DFT results

VFeIrAl intermetallic (F4̄3m) by DFT (r2SCAN) => computed band-gap energy 0.00 eV
CaMnAl₄SiO₃(PO₄)₃(OH)₅ (C2/m) by r2SCAN+U => computed band-gap energy 5.16 eV
silver hafnium telluride Ag₂HfTe₃ (C2/m) by r2SCAN+rVV10 => computed band-gap energy 0.72 eV
CsGeAsCl₆ (P312) by hybrid DFT (HSE06) => computed band-gap energy 3.85 eV
C₈H₁₆N₂O₄ (P2₁/c) by hybrid DFT (HSE06) => computed band-gap energy 6.36 eV
CeMgPdSi2 (I-4m2) by hybrid DFT (HSE06) => computed band-gap energy 0.00 eV
calcium manganese sulfide CaMn₈S₁₆ (P3̄m1) by hybrid DFT (HSE06) => computed band-gap energy 0.00 eV
CeFeSiN (P4/nmm) by hybrid DFT (HSE06) => computed band-gap energy 0.00 eV
C₂Br₂F₄ (P2₁/c) by hybrid DFT (HSE06) => computed band-gap energy 5.78 eV
Ba4Te3F2 (C2/m) by hybrid DFT (HSE06) => computed band-gap energy 2.43 eV
Zr9VO20 (P1) by hybrid DFT (HSE06) => computed band-gap energy 3.19 eV
calcium palladium germanide CaPd₂Ge (Cmcm) by DFT (r2SCAN) => computed band-gap energy 0.00 eV
MoCuAl2 (P4/mmm) by DFT (r2SCAN) => computed band-gap energy 0.00 eV
MnSn2F6 (P-3m1) by hybrid DFT (HSE06) => computed band-gap energy 3.83 eV
Sr₂In₃Ga₅ intermetallic (P4̄m2) by DFT (r2SCAN) => computed band-gap energy 0.00 eV
C₃₀H₂₈CuN₈O₆S₂ (P1̄) by hybrid DFT (HSE06) => computed band-gap energy 2.70 eV
C16H16CaO5S (Cmc21) by hybrid DFT (HSE06) => computed band-gap energy 4.96 eV
bismuth aluminum bromide Bi₅Al₃Br₁₂ (R3̄c) by hybrid DFT (HSE06) => computed band-gap energy 2.19 eV
CdTcO₄Cl (C2/m) by hybrid DFT (HSE06) => computed band-gap energy 3.52 eV
yttrium magnesium nickel oxide Y₂MgNiO₆ (P2₁/c) by hybrid DFT (HSE06) => computed band-gap energy 3.00 eV
palladium copper germanide Pd₁₂Cu₆Ge (R3̄) by DFT (r2SCAN) => computed band-gap energy 0.00 eV
iron titanium sulfide FeTi₃S₆ (R3̄) by hybrid DFT (HSE06) => computed band-gap energy 0.13 eV
rubidium barium nickel fluoride RbBa₂Ni₂F₉ (R3m) by hybrid DFT (HSE06) => computed band-gap energy 6.40 eV
silver(I) phosphate (Ag₃PO₄) (R3c) by hybrid DFT (HSE06) => computed band-gap energy 2.02 eV